DFT results

- ordered Cd0.25Hg0.25Zn0.5Te0.75Se0.25 in Cm: HSE06 calculated bandgap 1.1 eV
- NbIn3 in I4/mmm: SCAN (remark: doubtful: it includes the strain energy of another functional's geometry) enthalpy of formation -0.1 eV/atom
- Fr2KScBr2Cl4 in I4/mmm: PET-MAD-S 1.6 (machine-learned potential) second-order elastic constant C44 1.50 GPa, Voigt-Reuss-Hill Poisson ratio ν_VRH 0.353
- TiMo7 in P4/mmm, -3% (001) biaxial strain: LDA mean density of states in a window of roughly ±0.2 eV centred on EF 0.516 states/eV per atom
- Zr2VC3 in P-3m1: PBEsol (remark: without LO-TO splitting) highest-frequency Γ mode without LO–TO splitting 640 1/cm
- Ca3Al2As4 in C2/c, under biaxial strain of +2.4% in the (010) plane, other dimensions fixed: HSE06 avg. NN distance rNN 2.642 Å, shortest bond length from Ca to its first coordination sphere 2.940 Å, longest center-to-vertex distance in the Ca coordination polyhedron 3.849 Å
- HfZr2TiO8 in Pm, +3% biaxial strain in the (001) plane: r2SCAN lowest Γ-point phonon frequency excluding acoustic modes (imaginary reported as negative) -161.2 1/cm, average ε∞ 3.186, mean long-wavelength refractive index 1.785
- SrCaPtAl in R3m: SevenNet-l3i5 (machine-learned potential) lowest Γ-point phonon frequency excluding acoustic modes (imaginary reported as negative) 72.48 1/cm
- SrPtAuZn in R3m, in the SrPtCuZn lattice: r2SCAN avg. NN distance rNN 2.731 Å, mean distance d_avg of the 7 nearest atoms from the Au site 2.794 Å
- MnNbVO6 in P1: PBEsol average volume per atom 14 Å³ per atom
- Ti4Mn in I4/m: RPA@r2SCAN enthalpy of formation -0.1 eV/atom
- LaGaSe2 in P21, +3% (001) biaxial strain: HSE06 (remark: without LO-TO splitting) highest-frequency Γ mode without LO–TO splitting 221 1/cm